First-principles data

Q: What does r2SCAN+D3(BJ) give for the neutral H_i defect in HfPt4Se10 (hafnium platinum selenide) [#164] (45-atom cell, from the pure elements)?
A: The E_form is 0.96 eV.

Task: estimate the DFT (PBEsol) result for the neutral V_Tl defect (site 2 of 2) in RbLaTl2I6 (rubidium lanthanum thallium iodide) [#146] (30-atom cell, from the pure elements) (remark: doubtful).
Answer: E_form 1.90 eV

Task: estimate the DFT (r2SCAN) result for the neutral Ag_i defect in Ca-La-Ag compound CaLa2Ag6 [#191] (27-atom cell, from the pure elements).
Answer: E_form 0.27 eV

Task: estimate the hybrid DFT (HSE06) result for a neutral As-on-Rh antisite in Ca2Rh3As [R-3m] (24-atom cell, from the pure elements) (remark: doubtful: it includes the strain energy of another functional's geometry).
Answer: E_form 0.01 eV

Q: What does hybrid DFT (HSE06) give for a neutral Ni-on-Al antisite (next to 6 Al, 2 Cu, 2 Ni and 4 Pt) in Pt2Ni3CuAl6 [Amm2] (24-atom cell, from the pure elements) (remark: doubtful: it includes the strain energy of another functional's geometry)?
A: The E_form is 1.02 eV.

Task: estimate the r2SCAN+SOC result for the neutral Vac_V defect in V-W-Cr compound VWCr2 [#123] (32-atom cell, from the pure elements).
Answer: E_form 4.84 eV

Q: What does hybrid DFT (HSE06) give for the neutral Vac_Rh defect in V-Rh-Ga compound V6RhGa [#200] (32-atom cell, from the pure elements) (remark: doubtful: it includes the strain energy of another functional's geometry)?
A: The E_form is 5.23 eV.

Q: What does WC give for the neutral Al_Zn defect in Zn-Al compound ZnAl [#129] (32-atom cell, Al-rich) (remark: doubtful: it includes the strain energy of another functional's geometry)?
A: The E_form is 0.01 eV.

Task: estimate the SevenNet-l3i5 (machine-learned potential) result for the neutral Fe_Zr defect in Zr-Fe-Ni compound Zr2Fe3Ni [#166] (24-atom cell, from the pure elements) (remark: not the ground state).
Answer: E_form 0.85 eV

Q: What does MACE-MPA-0 (machine-learned potential) give for the neutral N_i defect in Sc3TiN4 (scandium titanium nitride) [#65] (32-atom cell, from the pure elements)?
A: The E_form is 2.98 eV.

Q: What does DFT (PBEsol) give for the neutral V_Ga defect in Zr-Pt-Ga compound Zr2PtGa3 [#194] (36-atom cell, from the pure elements)?
A: The E_form is 2.17 eV.

Task: estimate the BEEF-vdW result for the neutral V_Pt defect (site 3 of 3) in Ti-Ru-Pt compound Ti2RuPt5 [#55] (32-atom cell, from the pure elements) (remark: doubtful: it includes the strain energy of another functional's geometry).
Answer: E_form 2.04 eV